{"formula": "Ce1 Cu2 F8 Na1", "sg": "I422, No. 97", "xc": "r2SCAN+U", "average Bader charge of Na [e]": 0.92, "average Bader charge of Ce [e]": 2.44, "average Bader charge of Cu [e]": 1.36, "average Bader charge of F [e]": -0.76}
{"formula": "Ga1 In1 S4 Zn1", "sg": "I-4, No. 82", "xc": "r²SCAN", "average Bader charge of Zn [e]": 0.96, "average Bader charge of In [e]": 1.36, "average Bader charge of Ga [e]": 1.32, "average Bader charge of S [e]": -0.91}
{"formula": "O4 Rh1 Sr2", "sg": "I4_1/acd, No. 142", "xc": "r²SCAN", "average Bader charge of Sr [e]": 1.60, "average Bader charge of Rh [e]": 1.59, "average Bader charge of O [e]": -1.20}
{"formula": "Al4 C1 O3 Ti8", "sg": "P-3m1, No. 164", "xc": "r²SCAN", "average Bader charge of Ti [e]": 1.21, "average Bader charge of Al [e]": -0.81, "average Bader charge of C [e]": -2.01, "average Bader charge of O [e]": -1.48}
{"formula": "Na2HgIn2Br6", "sg": "C2/m", "xc": "r2SCAN+rVV10", "average Bader charge of Na [e]": 0.88, "average Bader charge of Hg [e]": 0.00, "average Bader charge of In [e]": 1.05, "average Bader charge of Br [e]": -0.64}
{"formula": "Cu7 La3 Si4", "sg": "C2/m, No. 12", "xc": "r²SCAN", "average Bader charge of La [e]": 1.46, "average Bader charge of Cu [e]": -0.27, "average Bader charge of Si [e]": -0.63}
{"formula": "Cs2 F12 Sc1 V3", "sg": "R-3m, No. 166", "xc": "r2SCAN+U", "average Bader charge of Cs [e]": 0.95, "average Bader charge of Sc [e]": 2.24, "average Bader charge of V [e]": 1.81, "average Bader charge of F [e]": -0.80}
{"formula": "HfCu2Ag", "sg": "Fm-3m", "xc": "r²SCAN", "average Bader charge of Hf [e]": 1.63, "average Bader charge of Cu [e]": -0.53, "average Bader charge of Ag [e]": -0.56}
{"formula": "Cr2 Li3 Te6 U1", "sg": "C2/m, No. 12", "xc": "r2SCAN+rVV10", "average Bader charge of Li [e]": 0.90, "average Bader charge of Cr [e]": 1.03, "average Bader charge of U [e]": 1.72, "average Bader charge of Te [e]": -1.08}
{"formula": "La2GdMg3Pt2Au", "sg": "Amm2", "xc": "r²SCAN", "average Bader charge of La [e]": 1.36, "average Bader charge of Gd [e]": 1.47, "average Bader charge of Mg [e]": 1.36, "average Bader charge of Pt [e]": -2.55, "average Bader charge of Au [e]": -3.18}
{"formula": "Ag2FeSnSe4", "sg": "Pmn21", "xc": "r2SCAN+rVV10", "average Bader charge of Ag [e]": 0.33, "average Bader charge of Fe [e]": 0.96, "average Bader charge of Sn [e]": 1.23, "average Bader charge of Se [e]": -0.72}
{"formula": "Ag3 La3 Zn1", "sg": "C2/m, No. 12", "xc": "r²SCAN", "average Bader charge of La [e]": 1.29, "average Bader charge of Ag [e]": -1.14, "average Bader charge of Zn [e]": -0.44}
{"formula": "La2PdSn4", "sg": "Amm2", "xc": "r²SCAN", "average Bader charge of La [e]": 1.47, "average Bader charge of Pd [e]": -1.00, "average Bader charge of Sn [e]": -0.49}
{"formula": "ordered Rb0.5K1.5O", "sg": "P-4m2, No. 115", "xc": "r²SCAN", "average Bader charge of Rb [e]": 0.74, "average Bader charge of K [e]": 0.77, "average Bader charge of O [e]": -1.53}
{"formula": "Hf1 O6 Ru1 Sr2", "sg": "Fm-3m, No. 225", "xc": "r²SCAN", "average Bader charge of Sr [e]": 1.64, "average Bader charge of Hf [e]": 2.62, "average Bader charge of Ru [e]": 1.90, "average Bader charge of O [e]": -1.30}
{"formula": "Ca3 La1 O12 V4", "sg": "Pm, No. 6", "xc": "r2SCAN+U", "average Bader charge of Ca [e]": 1.61, "average Bader charge of La [e]": 2.14, "average Bader charge of V [e]": 2.14, "average Bader charge of O [e]": -1.30}